Formula, Symmetry, Case, experiment, Functional, Remark, Result
scheelite-type SrMoO₄(001) surface, "I4₁/a, no. 88", 6.1-Å-thick slab, -, GGA-PBEsol, -, E_vac − E_CBM 3.29 eV
SiC(11-20) surface, "P3m1, no. 156", 9.3-Å-thick slab, SiC (phase not stated): work function = 4.4 eV, HSE, "doubtful: the step to a band edge, which was taken from another method's bands, may not hold here", vacuum work function 4.84 eV
NbW₂MoSi₈, "Cmmm, no. 65", -, -, PET-OMat-S (machine-learned potential), -, bulk elastic modulus 202 GPa
Ti5C2N3, Immm, "(010) surface, 6.4 Å film", -, GGA-PBE, -, γ_surf 1.35 J m⁻²
LaY₃P₄(100) surface, "I4/mmm, no. 139", 14.4-Å-thick slab, -, GGA-PBE, -, γ_surf 0.65 J m⁻²
beta-Si₃N₄(0001) surface, -, 4.4-Å-thick slab, "bulk Si3N4 (c (cubic), Fd-3m): band gap = 4.8 eV", r²SCAN, -, computed minimum direct band gap 1.709 eV
ScBiSb₂Se₂Te₄, -, atomically thin sheet, -, WC, -, ionisation energy 5.30 eV
V₂MoRu, "Fm-3m, no. 225", -, -, LDA, -, density of states N(E) averaged over approximately E_F ± 0.4 eV 0.682 states/eV per atom